compound  space group  system  functional  remark  substitution energy [eV]
Ba2Pt3PdGa4  C222  Ge substituting for Ga (site 3 of 3), 1 in 12  DFT-r2SCAN  -  0.1
OsSbTe  P21/c  Ir substituting for Os, 1 in 16  PET-MAD-S 1.6 (machine-learned potential)  -  -0.8
LuH3  P-3c1  Zr substituting for Lu, 1 in 6  DFT-PBEsol  -  0.6
La₂Si₂O₇  P1  P(O) (site 1 of 14), 1 in 28  DFT-PBEsol  -  6.6
tetragonal perovskite BaTiO₃  -  Sc(Ti), 1 in 8  DFT-r2SCAN  -  1.4
La3AlO  Pm-3m  N substituting for O, 1 in 8  DFT-PBEsol  -  2.7
Na₂LiAu₃  P6₃/mmc  K(Na), 1 in 12  PET-OMAD-S (machine-learned potential)  -  0.4
SrMg6Zn4  P-6m2  Pb substituting for Mg (12-fold site), 1 in 18  optPBE-vdW  doubtful: it includes the strain energy of another functional's geometry  0.2
NaBiZr2O6  R3  Sn substituting for Bi, 1 in 4  r2SCAN+rVV10  -  0.4
CeRuSi₃  I4mm  Os(Ru), 1 in 5  DFT-r2SCAN  -  0.3
Sr₃Rh₂Zn  R-3c  Ca(Sr), 1 in 12  PET-OMat-S (machine-learned potential)  -  -0.1
Ti₂TaCo₈Al  Pmm2  vanadium dopant on a Ti site (next to 2 Al, 12 Co and 2 Ti), 1 in 4  DFT-PBEsol  -  1.0
Y₄IrIn  F-43m  Ag(Ir), 1 in 4  DFT-PBEsol  -  1.5
Mg₂Si₂PAs₃  C2  Se(P), 1 in 4  DFT-HSE06  doubtful: it includes the strain energy of another functional's geometry  0.8
In3Ga2P5  C2  As substituting for P (site 1 of 3), 1 in 15  r2SCAN+D3(BJ)-ATM  -  0.1
PdNi₂Si₃  P4mm  Sb(Si) (site 1 of 6), 1 in 24  r2SCAN+SOC  doubtful: it includes the strain energy of another functional's geometry  2.0
VW3Cr4  P4/mmm  Ti substituting for V, 1 in 4  DFT-r2SCAN  -  0.2
AgZn3InS5  P1  Bi substituting for S (site 2 of 10), 1 in 20  DFT-PBEsol  -  3.2
Nb2Cu3Si  P63/mmc  Cr substituting for Nb, 1 in 12  MACE-MPA-0 (machine-learned potential)  -  0.8
TiAgCuAl₉  P4mm  Cd(Al) (next to 8 Al, 2 Cu and 2 Ti), 1 in 36  TM  doubtful: it includes the strain energy of another functional's geometry  0.5
Au₄Cu  I4/mmm  In(Au) (next to 8 Au and 4 Cu), 1 in 20  PET-OMAD-S (machine-learned potential)  -  -0.3
Pb4Sn3S4Se3  Cm  As substituting for S (site 3 of 4), 1 in 12  PET-OMat-S (machine-learned potential)  -  1.2
SiC  P3m1  Cl(C) (site 2 of 5), 1 in 20  DFT-r2SCAN  doubtful: the cell, or its vacuum, may be too small for this result  4.8
TaMnIr₂  P4/mmm  Hf(Ta), 1 in 8  DFT-PBEsol  -  -0.3